{"formula": "BaSiF", "sg": "R-3m", "xc": "r2SCAN meta-GGA", "occupation n_5p per Ba atom": 5.9, "normalized first moment of the occupied Ba 5p projected density of states about the VBM [eV]": -13.82, "occupation n_3p per Si atom": 3.1, "normalized first moment of the occupied Si 3p projected density of states about the VBM [eV]": -2.92, "occupation n_2p per F atom": 5.7, "normalized first moment of the occupied F 2p projected density of states about the VBM [eV]": -6.49}
{"formula": "Co₃Ni", "sg": "R-3m", "xc": "r2SCAN meta-GGA", "CIELAB lightness L*": 83, "colour parameter a*": 2, "CIELAB yellow-blue coordinate b*": 3, "metric chroma C*ab": 4}
{"formula": "LuPt₂Be", "sg": "Cmcm", "xc": "r2SCAN meta-GGA", "Re(ε) at 633 nm": -3.4, "ε2 at 633 nm": 21}
{"formula": "HfPdPtAu", "sg": "I-4m2", "xc": "r2SCAN meta-GGA", "⟨V_Bader⟩(Hf) [Å3]": 12.2, "⟨V_Bader⟩(Pd) [Å3]": 16.3, "⟨V_Bader⟩(Pt) [Å3]": 19.3, "⟨V_Bader⟩(Au) [Å3]": 18.5}
{"formula": "SrMnN₃", "sg": "Cmcm", "xc": "r2SCAN meta-GGA", "interband contribution to ε2 at 0.5 eV": 23, "interband contribution to ε2 at 0.75 eV": 22, "interband contribution to ε2 at 1 eV": 10, "interband contribution to ε2 at 1.25 eV": 14, "interband contribution to ε2 at 1.5 eV": 13, "interband contribution to ε2 at 2 eV": 15}
{"formula": "Y₅Ga₂Ge", "sg": "I4/mcm", "xc": "r2SCAN meta-GGA", "second-order elastic constant C11 [GPa]": 124, "second-order elastic constant C12 [GPa]": 25.5, "second-order elastic constant C13 [GPa]": 52.3, "second-order elastic constant C33 [GPa]": 75.4, "second-order elastic constant C44 [GPa]": 47.2, "second-order elastic constant C66 [GPa]": 33.5}
{"formula": "Ti₂CoNi₉", "sg": "P4/mmm", "xc": "r2SCAN meta-GGA", "d ln M/d ln V": 0.72, "hydrostatic bulk modulus [GPa]": 212}
{"formula": "NbBr₂Cl₂", "sg": "Immm", "xc": "r2SCAN+rVV10 shifted to the HSE06 gap", "index of refraction for a-polarized light (589 nm)": 2.75, "nb(589 nm)": 2.53, "refractive index along the c axis at 589 nm": 2.27}
{"formula": "NbMoB3", "sg": "Cmcm", "xc": "r2SCAN meta-GGA", "CIELAB lightness L*": 83, "colour parameter a*": 2, "CIELAB yellow-blue coordinate b*": 10, "metric chroma C*ab": 10}
{"formula": "Cd3MnBr8", "sg": "R-3m", "xc": "r2SCAN+U+rVV10 shifted to the HSE06 gap", "n⊥c (λ = 589 nm)": 2.05, "refractive index along the c axis at 589 nm": 2.00}
{"formula": "La₄Mn₃Sb₈", "sg": "I-42m", "xc": "r2SCAN+rVV10", "net spin magnetisation including spin-orbit coupling [μB per formula unit]": 4.72}
{"formula": "Rb₃K₂AgI₆", "sg": "C2/m", "xc": "r2SCAN+rVV10", "convex hull distance ΔE_hull [meV atom⁻¹]": 49, "atomisation energy per atom [eV per atom]": 2.78, "density [g/cc]": 3.93, "formation energy per atom including spin-orbit coupling [eV per atom]": -1.411}
{"formula": "Ag₂Au₇Ge₂", "sg": "Immm", "xc": "r2SCAN meta-GGA", "interband contribution to ε2 at 0.5 eV": 122, "interband contribution to ε2 at 0.75 eV": 68, "interband contribution to ε2 at 1 eV": 50, "interband contribution to ε2 at 1.25 eV": 30, "interband contribution to ε2 at 1.5 eV": 22, "interband contribution to ε2 at 2 eV": 16}
{"formula": "CaTi₂Rh₃", "sg": "P4/mmm", "xc": "r2SCAN meta-GGA", "magnitude of e²qQ/h at the Ti site [MHz]": 1.96, "max. NQR freq. (Ti) [MHz]": 0.419}
{"formula": "LiBa₂AlO₄", "sg": "P2₁/m", "xc": "r2SCAN meta-GGA", "mean atomic volume [Å³/atom]": 15.3}
{"formula": "BaAsF", "sg": "C2/m", "xc": "r2SCAN+rVV10", "free-carrier plasma energy without interband screening [eV]": 2.47, "minimum unscreened plasma energy over polarizations [eV]": 0.37, "energy of the lowest plasmon mode [eV]": 7.74, "interband transition threshold [eV]": 0.41, "solar absorptivity of the opaque material [%]": 67, "daylight transmission at 10 nm thickness [%]": 45}
{"formula": "SrPuO5", "sg": "C2/c", "xc": "r2SCAN meta-GGA", "magnetic moment per atom [μ_B/atom]": 0.00}
{"formula": "La₃CoSiS₇", "sg": "P6₃", "xc": "r2SCAN shifted to the HSE06 gap", "refractive index n (λ → ∞)": 2.51, "ε_inf": 6.31, "index of refraction at 589 nm": 2.67, "birefringence Δn at long wavelengths": 0.026, "birefringence value (Δn) at λ = 589 nm": 0.035, "optical absorption edge at 1 μm⁻¹ (direct transitions only) [eV]": 2.58}
{"formula": "Na₂OsO₅(O₂)", "sg": "P2₁", "xc": "r2SCAN meta-GGA", "cohesive energy including spin-orbit coupling [eV per atom]": 4.08}
{"formula": "Ca3PdIn3Ge2", "sg": "P-62m", "xc": "r2SCAN meta-GGA", "density of states at the Fermi level [per eV per atom]": 0.25}
{"formula": "CuCrTiSe4", "sg": "Imma", "xc": "r2SCAN meta-GGA", "density of states at the Fermi level [per eV per atom]": 0.071}
{"formula": "InTi4Se8", "sg": "R-3m", "xc": "r2SCAN+rVV10", "In 5s PDOS at EF (states/eV/In atom)": 0.072, "In 5p PDOS at EF (states/eV/In atom)": 0.034, "Ti 3d PDOS at EF (states/eV/Ti atom)": 0.97, "Se 4p PDOS at EF (states/eV/Se atom)": 0.075}
{"formula": "SrRhCu₂Ga₄", "sg": "R-3m", "xc": "r2SCAN meta-GGA", "hyperbolic window width [eV]": 0.55, "avg. Im ε_inter for λ from 800 to 2500 nm": 24}
{"formula": "BiMnSbO₆", "sg": "P4₂nm", "xc": "r2SCAN+U", "largest on-site spin moment (sphere-integrated) [Bohr magnetons]": 3.84, "min E(other magnetic orders) − min E(altermagnetic orders) [meV per magnetic atom]": -34}